Cd_Ga-Cd_Ga in alpha-GaN (charge +1, spin 3/2, about C1 symmetry) was studied in HSE06, where its sum of Cd atomic spin populations equals 0.13 electrons, its sum of Ga atomic spin populations equals -0.08 electrons and its sum of N atomic spin populations equals 2.95 electrons.

Within r2SCAN on HSE06 geometries, C_O-C_O in sapphire (Al2O3) (charge -1, spin 1/2, about C1 symmetry, nucleus: Al with 3 O at 1.79 to 1.84 Å and 2 C at 1.93 to 1.95 Å, 1.95 Å from the atom with the most spin) is found to have a ²⁷Al CQ of -12.2 MHz and a Voronoi atomic spin population ρ of 0.093 electrons.

gaseous TeCl4 (name: tellurium tetrachloride) was studied in G0W0@ωB97X-D3(BJ)//ωB97X-D3(BJ), where its ionisation energy of occupied level 1, counted from the highest, degenerate levels grouped equals 10.5 eV.

Within r²SCAN, an O atom (bonded to 3 Ga; 3.49 Å from the defect) at an O vacancy holding two H (charge 0; as two H on metals; the missing O was bonded to 1 In, 2 Ga and 1 Zn; nearest metals Ga at 2.0 Å, Ga at 2.2 Å, In at 2.3 Å, Zn at 2.8 Å and Ga at 3.4 Å) in a-InGaZnO (In:Ga:Zn = 2:3:1) (remark: such values missed their lab check; a learned potential made the glass) is found to have a ¹⁷O quadrupolar coupling constant C_Q of 4.73 MHz and an asymmetry parameter of the nuclear quadrupole interaction of 0.36.

Sb on Si's site next to Te on Si's site in diamond cubic Si [Fd-3m] (net spin 1 μB at charge +2 and 0 μB at charge +1) was studied in r2SCAN + one-dimensional multiphonon theory with HSE06 coupling (remark: it has rearranged away from the named sites; the pair isn't bound at some charges; one vibration describes it poorly; such values missed their lab check badly, and real capture can be far faster), where its hole capture cross section by direct multiphonon emission at 300 K for the defect in charge state +1 equals 1.9e-17 cm².

the ligand-exchange reaction AlHF2 + AlH3 → AlH2F + AlH2F in the gas phase was studied in PW6B95-D3(BJ)//ωB97X-D3(BJ) (remark: not checked against measurements), where its enthalpy change from reactants to products at 298 K equals -3.6 kJ mol⁻¹.

Within HSE06 on r2SCAN geometries, an H atom (neighbours Zn at 1.59 Å (which has 3 O), Zn at 1.88 Å (3 O), In at 2.17 Å (5 O); nearest O at 2.43 and 2.53 Å) at interstitial H (charge -1; as H on metal; nearest metals Zn at 1.6 Å, Zn at 1.9 Å, In at 2.2 Å, Zn at 3.0 Å and In at 3.4 Å) in a-In-Zn-O (cation ratio In:Zn = 1:2) (remark: such values missed their lab check, which had only other elements; a learned potential made the glass; usually not the lowest form at this charge; the sign means little, as η is near 1) is found to have a ²H C_Q of -0.050 MHz and an asymmetry parameter of the nuclear quadrupole interaction of 0.83.

Within r²SCAN, an In atom (with a share of the trapped electrons; neighbours O at 2.11, 2.21, 2.30 and 2.38 Å; nearest metal Zn at 2.86 Å; 1.42 Å from the defect) at an O vacancy with one H 4.1 Å away (charge -1; as H on metal; the missing O was bonded to 1 In and 3 Zn; the metals nearest to the vacant site are In at 1.4 Å, Zn at 1.8 Å, Zn at 2.1 Å, Zn at 2.7 Å and Zn at 3.3 Å) in a-In-Zn-O (cation ratio In:Zn = 1:3) (remark: not checked against measurements; a learned potential made the glass; it may ionize in a larger cell; metals trap two of the electrons, and in HSE06 such forms are almost never as stable as charge +1; without the cell's charged background, about 0.2 eV higher per unit of positive charge; with the core hole its sign may differ) is found to have an initial-state chemical shift of the In 1s binding energy from its mean in the defect-free film of 0.09 eV and an initial-state In 1s core-level binding energy shift relative to the same atom in the defect-free structure of 0.10 eV.